DFT results

Within HSE06, the (010) face of Li₂NaAsO₄ (space group Pmn2₁) (slab thickness = 10.4 Å) is found to have a theoretical VBM–CBM gap of 5.88 eV.
Within PBEsol, GaMnPdBa (space group Cm) is found to have a magnetic moment per atom of 0.80 μB per atom.
Ge_Si in Ir₄Mg₂SrSi₄ (space group I4̄2m) (1 in every 12 substituted) was studied in rMS-RPBEl, where its electronic DOS in a window of about ±0.4 eV centered on the Fermi energy equals 0.382 states/eV per atom.
Within r2SCAN, HgFr₂F₂Cl₂ (space group I4/mmm) is found to have an E_f of -2.02 eV/atom.
SnPt₅ (space group Cmmm) was studied in HSE03, where its electronic DOS in a window of about ±0.4 eV centered on the Fermi energy equals 0.652 states/eV per atom.
Within vdW-DF-cx, a (11-20) film of NiSnBi (about 8 Å thick (on the ordered crystal's own axes), with Pb for the outermost Sn) is found to have a WF of 4.03 eV.
Within r2SCAN, Co₃IrHf₄ (space group R3̄m) is found to have an a of 4.523 Å and a unit-cell edge length c of 22.20 Å.
GaAg₂AuLa₄ (space group R3̄m) was studied in PET-OMAD-S (machine-learned potential), where its E_f equals -0.56 eV/atom.
Sr substituting for Ca in Ca2RhPt3Si4 (space group C222) (1 in 6) was studied in PBEsol, where its electronic DOS in a window of about ±0.4 eV centered on the Fermi energy equals 0.399 states/eV per atom.
Within optPBE-vdW, the (110) surface of Co2PtCu2 (space group Immm) (8.4 Å film) is found to have an electronic DOS in a window of about ±0.2 eV centered on the Fermi energy of 0.968 states/eV per atom, a spin polarization near EF of -62.41 % and a maximum local spin moment of 1.734 μ_B.
Ti6ZnSn (space group Pm-3) was studied in r2SCAN, where its electronic DOS in a window of about ±0.4 eV centered on the Fermi energy equals 1.269 states/eV per atom.
Within r2SCAN0, Ga₂AgNaTe₄ (space group I4̄) is found to have a volume per atom of 31.9 Å^3/atom.
Cu₂GeSTeSe (space group P1) was studied in LDA (remark: doubtful: it includes the strain energy of another functional's geometry), where its mixing energy relative to Cu₂GeSSe₂ and Cu₂GeSTe₂ in the Imm2 structure equals 7.364 meV per atom.
SnCu₂Au₂Sb (space group I4mm) was studied in r2SCAN+D3(BJ)-ATM+SOC, where its volume per atom equals 18.1 Å^3/atom.
Within GLLB-SC, PtSrH₄ (space group Immm) is found to have a hole eff. mass (directional harmonic avg.) of 0.691 mₑ.
Within PBEsol, Rb4OBr2 (space group I4/mmm) is found to have a theoretical VBM–CBM gap of 0.56 eV.
Within MS-B86bl, Li_Au in AuSrSi (space group P6̄m2) (1 in every 8 substituted) (remark: doubtful: it includes the strain energy of another functional's geometry) is found to have a substitutional energy of 1.45 eV.
Zn3CdGe4N8 (space group P1) was studied in SevenNet-0 (machine-learned potential), where its E_f equals -0.17 eV/atom.
Tl_Al in AlAu (space group P3̄1m) (1 in every 18 substituted) was studied in r2SCAN, where its electronic DOS in a window of about ±0.4 eV centered on the Fermi energy equals 0.201 states/eV per atom.
Va_Zn⁰ in ZnNi₄U (space group F4̄3m) (calculated in a cell of 24 atoms) was studied in r2SCAN, where its mean outward NN displacement Δr around the defect equals -0.024 Å and its largest host-atom relaxation distance equals 0.163 Å.
Within HSE06, MoSi₂O₆ (space group C2/c) is found to have an E_f of -2.43 eV/atom.
Within PET-OMat-S (machine-learned potential), the (010) face of MoTi (space group Pmmn) (slab thickness = 4.4 Å) is found to have an E_surf of 2.13 J m-2.
Within r2SCAN+rVV10, Ge2AlTaO6 (space group R3) is found to have a hole eff. mass (directional harmonic avg.) of 0.587 mₑ.
The (110) face of GaCoMn (space group I4mm) (slab thickness = 6.3 Å) was studied in HSE06, where its theoretical VBM–CBM gap equals 0.00 eV.
Within r2SCAN, LuRbO₂ (space group P6₃/mmc) is found to have a theoretical width of the largest electronic gap close to EF of 4.032 eV and a theoretical energy gap between occupied and unoccupied states of 4.032 eV.
Within HSE06+D3, BiSbSSeTe (space group Pm) is found to have a mixing energy relative to Sb₂SSeTe and Bi₂SSeTe in the P21/m structure of 3.139 meV per atom.
Ga₃Al₃AgSr (space group P4mm) was studied in HSE06, where its E_f equals -0.24 eV/atom.
The (101) face of AgSc₄Mg (space group P4/mmm) (slab thickness = 12.6 Å) was studied in HSE12, where its WF equals 3.13 eV.
Within PBEsol, the (112̄0) face of CrMoTa₂N₄ (space group P6̄m2) (slab thickness = 5.7 Å) (remark: doubtful) is found to have a WF of 3.95 eV.
W_Mo in InMoF₆ (space group R3̄) (1 in every 4 substituted) was studied in MS1 (remark: doubtful: it includes the strain energy of another functional's geometry), where its substitutional energy equals 2.37 eV.
The (100) face of InTlF₃ (space group I4/mmm) (slab thickness = 8.6 Å) was studied in r2SCAN, where its electron affinity equals 2.95 eV.
AsSeS (space group P1) was studied in LDA, where its theoretical width of the largest electronic gap close to EF equals 1.040 eV and its theoretical energy gap between occupied and unoccupied states equals 1.040 eV.